At the HSE06 level, AgIn₂AsTe₂ (I4̄m2, no. 119) shows a calculated least direct gap of 0.51 eV.
At the HSE06 level, Ti₃SnO₈ (Immm, no. 71) shows a calculated least direct gap of 3.38 eV.
At the HSE06 level, ilmenite sodium antimonate (R3̄, no. 148) shows a calculated least direct gap of 4.58 eV and a calculated band gap with spin-orbit coupling of 4.42 eV. In the lab, NaSbO3 (R-3) shows a band gap of 3.6 eV (ilmenite).
According to HSE06, ordered InSb₀.₇₅P₀.₂₅ (I4̄2m, no. 121) has a calculated least direct gap of 0.45 eV, a density of 5.48 g/cm³ and an energy above competing phases of 25 meV/atom.